Simulation summary

r²SCAN run on Ag1 In1 Mg2 (space group #123), spin-orbit: if heavy finished: ρph(300 K) along the most conductive axis = 7.87 micro-ohm cm, ratio of the largest to the smallest principal resistivity = 1.19, ρph(77 K) from Ziman's formula (r2SCAN, with any SOC correction) = 1.78 micro-ohm cm, phonon-limited TCR at room temperature (r2SCAN, including any SOC correction) = 0.345 % per K, Drude relaxation time at room temperature (r2SCAN, with any spin-orbit correction) = 9.2 fs, r2SCAN plasma energy including any spin-orbit correction = 8.01 eV
r²SCAN run on Ba1 Na2 O1 (space group #139), spin-orbit: if heavy finished: ρph(300 K) along the most conductive axis = 5.73 micro-ohm cm, ratio of the largest to the smallest principal resistivity = 176.57, ρph(77 K) from Ziman's formula (r2SCAN, with any SOC correction) = 1.53 micro-ohm cm, phonon-limited TCR at room temperature (r2SCAN, including any SOC correction) = 0.354 % per K, Drude relaxation time at room temperature (r2SCAN, with any spin-orbit correction) = 46.9 fs, r2SCAN plasma energy including any spin-orbit correction = 3.49 eV
r²SCAN run on Ga1 Ge3 O4 Sc4 (space group #111) finished: ρph(300 K) along the most conductive axis = 13.07 micro-ohm cm
GGA-PBEsol run on Co1 Fe2 Rh1 (space group #123) finished: ρph(300 K) along the most conductive axis = 3.85 micro-ohm cm, mean spin polarisation of the phonon-limited current = 93 %, unsigned mean current spin polarisation with phonon scattering alone = 93 %, maximum spin polarization of the phonon-limited current over all directions = 94 %
GGA-PBEsol run on Ca1 Cu1 Ni1 P2 (space group #119) finished: ρph(300 K) along the most conductive axis = 10.48 micro-ohm cm, ratio of the largest to the smallest principal resistivity = 1.27, Ziman resistivity ρe-ph at T = 77 K = 1.52 micro-ohm cm, relative temperature coefficient of the electron-phonon resistivity, d(ln ρ)/dT, at room temperature = 0.386 % per K, Drude relaxation time at room temperature = 21.6 fs, plasma frequency (PBEsol) = 4.31 eV
r²SCAN run on Ge1 Si1 Zr1 (space group #63), spin-orbit: if heavy finished: ρph(300 K) along the most conductive axis = 14.90 micro-ohm cm, ratio of the largest to the smallest principal resistivity = 3.81, ρph(77 K) from Ziman's formula (r2SCAN, with any SOC correction) = 2.34 micro-ohm cm, phonon-limited TCR at room temperature (r2SCAN, including any SOC correction) = 0.386 % per K, Drude relaxation time at room temperature (r2SCAN, with any spin-orbit correction) = 21.9 fs, r2SCAN plasma energy including any spin-orbit correction = 3.30 eV
GGA-PBEsol run on MnAu3 (space group Pm-3m) finished: ρph(300 K) along the most conductive axis = 17.08 micro-ohm cm, unsigned mean current spin polarisation with phonon scattering alone = 0.00 %, maximum spin polarization of the phonon-limited current over all directions = 0.00 %
GGA-PBEsol run on ordered PtHg0.25Zn0.75 (space group #123) finished: ρph(300 K) along the most conductive axis = 3.05 micro-ohm cm, ratio of the largest to the smallest principal resistivity = 1.50, Ziman resistivity ρe-ph at T = 77 K = 0.78 micro-ohm cm, relative temperature coefficient of the electron-phonon resistivity, d(ln ρ)/dT, at room temperature = 0.347 % per K, Drude relaxation time at room temperature = 25.8 fs, plasma frequency (PBEsol) = 6.96 eV
GGA-PBEsol run on As1 Li2 Rh3 (space group #164) finished: ρph(300 K) along the most conductive axis = 7.33 micro-ohm cm, ratio of the largest to the smallest principal resistivity = 1.19, Ziman resistivity ρe-ph at T = 77 K = 1.19 micro-ohm cm, relative temperature coefficient of the electron-phonon resistivity, d(ln ρ)/dT, at room temperature = 0.369 % per K, Drude relaxation time at room temperature = 19.7 fs, plasma frequency (PBEsol) = 5.66 eV
r²SCAN run on TbNi2Al3 (space group P6/mmm) finished: ρph(300 K) along the most conductive axis = 13.19 micro-ohm cm, ratio of the largest to the smallest principal resistivity = 1.94, electrical resistivity due to phonon scattering at 77 K, calculated with Ziman's formula and the r2SCAN functional = 2.98 micro-ohm cm, phonon-limited temperature coefficient of resistivity α (r2SCAN, 300 K) = 0.368 % per K, τ_Drude (300 K, r2SCAN) = 11.5 fs, plasma energy ħω_p (r2SCAN) = 4.68 eV
GGA-PBEsol run on Cu1 Fe4 Ni3 (space group #139) finished: ρph(300 K) along the most conductive axis = 3.24 micro-ohm cm, mean spin polarisation of the phonon-limited current = 85 %, unsigned mean current spin polarisation with phonon scattering alone = 85 %, maximum spin polarization of the phonon-limited current over all directions = 85 %
r²SCAN run on Li2Y2MgZr3N7 (space group R3m), spin-orbit: if heavy finished: ρph(300 K) along the most conductive axis = 34.75 micro-ohm cm, ratio of the largest to the smallest principal resistivity = 76.39, ρph(77 K) from Ziman's formula (r2SCAN, with any SOC correction) = 3.19 micro-ohm cm, phonon-limited TCR at room temperature (r2SCAN, including any SOC correction) = 0.469 % per K, Drude relaxation time at room temperature (r2SCAN, with any spin-orbit correction) = 11.1 fs, r2SCAN plasma energy including any spin-orbit correction = 2.92 eV
GGA-PBEsol run on FeCo7 (space group Fm-3m) finished: ρph(300 K) along the most conductive axis = 2.46 micro-ohm cm, mean spin polarisation of the phonon-limited current = 93 %, unsigned mean current spin polarisation with phonon scattering alone = 93 %, maximum spin polarization of the phonon-limited current over all directions = 93 %
GGA-PBEsol run on C14 Laves phase ScTc2 finished: ρph(300 K) along the most conductive axis = 66.60 micro-ohm cm, ratio of the largest to the smallest principal resistivity = 1.17, Ziman resistivity ρe-ph at T = 77 K = 11.99 micro-ohm cm, relative temperature coefficient of the electron-phonon resistivity, d(ln ρ)/dT, at room temperature = 0.359 % per K, Drude relaxation time at room temperature = 3.6 fs, plasma frequency (PBEsol) = 4.28 eV
r²SCAN run on Zr5C4O (space group R-3m) finished: ρph(300 K) along the most conductive axis = 42.90 micro-ohm cm
r²SCAN run on Al12 Cd1 Ni3 Zn2 (space group #123), spin-orbit: if heavy finished: ρph(300 K) along the most conductive axis = 6.05 micro-ohm cm, ratio of the largest to the smallest principal resistivity = 2.56, ρph(77 K) from Ziman's formula (r2SCAN, with any SOC correction) = 0.80 micro-ohm cm, phonon-limited TCR at room temperature (r2SCAN, including any SOC correction) = 0.396 % per K, Drude relaxation time at room temperature (r2SCAN, with any spin-orbit correction) = 17.2 fs, r2SCAN plasma energy including any spin-orbit correction = 6.13 eV